First-principles data

According to HSE06, a defect pair of Y replacing Hf and a vacancy on the O sublattice (Y$_{Hf}$–V$_{O}$) in m-HfO$_2$ (O site with Hf coordination number 3 and average bond distance 2.08 Å, supercell moment 0 μB for charge -1, 1 μB for charge -2) (remark: the pair isn't bound at some charges; the host also self-traps holes; such energies were too low in their lab check) has a classical (Franck-Condon) emission energy for radiative hole capture at charge -2 of 4.78 eV.
At the HSE06 level, a defect pair of Cl replacing C and vanadium replacing Si in 4H-SiC [P6$_3$mc] (on the quasi-cubic site of C and the quasi-cubic site of Si, net spin 2 μB at charge +2 and 3 μB at charge +1) (remark: the spin is unsure; such energies were too low in their lab check) shows a vertical emission energy for radiative electron capture at charge state +2 of 0.61 eV, a vertical optical ionization energy, electron to the conduction band, initial charge state +1 of 1.53 eV, a classical (Franck-Condon) emission energy for radiative hole capture at charge +1 of 1.61 eV and a vertical optical ionization energy, hole to the valence band, initial charge state +2 of 2.53 eV.
At the HISS level, a defect pair of a substitutional Pt impurity and a substitutional S impurity (Pt$_{Si}$–S$_{Si}$) in c-Si (N↑ − N↓ equivalent to 1 μB at q = +1 and 2 μB at q = 0) (remark: the spin is unsure; such values missed their lab check) shows a vertical emission energy for radiative electron capture at charge state +1 of 0.44 eV, a vertical optical ionization energy, electron to the conduction band, initial charge state 0 of 0.71 eV, a classical (Franck-Condon) emission energy for radiative hole capture at charge 0 of 0.71 eV and a vertical optical ionization energy, hole to the valence band, initial charge state +1 of 0.98 eV.